Simulation summary

| compound | space group | case | theory | result |
|---|---|---|---|---|
| BaBiLa | I4/mmm, No. 139 | - | r2SCAN | modulus of elasticity in shear 16 GPa; modulus of elasticity in tension 41 GPa |
| GeHfTe₄ | Cmc2₁, No. 36 | - | r2SCAN+rVV10 | lattice thermal conductivity along the a axis at 300 K from the Boltzmann transport equation with r2SCAN 6.37 W m-1 K-1; b-axis κ_l at T = 300 K obtained by solving the BTE with the r²SCAN functional 0.96 W m-1 K-1; κ_L along c at 300 K (r2SCAN-BTE) 2.49 W m-1 K-1; phonon mean free path at 50% cumulative lattice thermal conductivity at 300 K (BTE, r2SCAN) 44.2 nm; mean κ_lat at 300 K with no phonon–isotope scattering (r2SCAN phonon BTE) 3.33 W m-1 K-1; 4ph scattering rate Γ_4ph normalised by the total rate for heat-carrying modes at 300 K (BTE with r2SCAN force constants) 4.0 % |
| KLa₂NbO₆ | C2/m, No. 12 | - | r2SCAN | heat of formation -3.31 eV per atom |
| Ge₅Mn₃Tm₂ | P4/mnc, No. 128 | - | r2SCAN | bulk modulus B_0 81 GPa |
| Ge₂W | I4/mmm, No. 139 | - | r2SCAN | rms Fermi velocity 5.21 10⁵ m/s; a-axis plasma frequency 2.64 eV; ħω_p,b 2.64 eV; c-axis plasma energy ħω_p 3.39 eV |
| (011) Ag₂BaS₄Si surface | I222, No. 23 | - | r2SCAN | γ_surf 0.48 J m-2 |
| (011) Ba₄GaO surface | Cmcm, No. 63 | - | r2SCAN | γ_surf 0.24 J m-2 |
| CaDyScSe₄ | P2/m, No. 10 | - | r2SCAN | mass per unit volume 4.90 g/cm^3; ΔE vs. competing phases 5 meV/atom |
| ordered Ga₀.₂₅Al₀.₇₅N | Pmn2₁, No. 31 | temperature: 300 | r2SCAN | κ_L along c at 300 K (r2SCAN-BTE) 127.17 W m-1 K-1 |
| N₄SiSnZn₂ | Pmn2₁, No. 31 | temperature: 300, mass of: N, mass: 56.0 | Boltzmann equation in r2SCAN, with N's mass set to 56 | Tr(κ_ph)/3 at T = 300 K from the phonon Boltzmann equation at the r2SCAN level, with one atomic species assigned a different mass 26.34 W m-1 K-1; lattice thermal conductivity along the most conductive direction at 300 K (BTE, r2SCAN, atomic mass of one element changed) 29.23 W m-1 K-1; lattice thermal conductivity along the least conductive direction at 300 K (BTE, r2SCAN, one element's atomic mass modified) 22.05 W m-1 K-1; κ_L,max/κ_L,min at 300 K (r²SCAN, BTE, mass of one element modified) 1.33; direction-averaged κ_L at 300 K without isotope scattering (r2SCAN phonon BTE, modified atomic mass for one element) 27.21 W m-1 K-1; average phonon linewidth-to-frequency ratio at 300 K from the r2SCAN Boltzmann transport equation with the mass of one element modified 0.45 % |
| ScGa | Cmcm | - | G₀W₀@r2SCAN | G0W0 electron lifetime at 2 eV 3.99 fs; inelastic mean free path (IMFP) of 2 eV electrons from G₀W₀ 1.2 nm; inelastic mean free path (IMFP) of 5 eV electrons from G₀W₀ 0.4 nm; hot-hole lifetime at 2 eV (G0W0) 2.5 fs; hot-hole inelastic mean free path λ_h at 2 eV from one-shot GW 1.4 nm |
| ilmenite-type MgO₃Ti | - | - | r2SCAN | largest eigenvalue of κ_lat (r2SCAN, phonon BTE, T = 300 K) 12.29 W m-1 K-1 |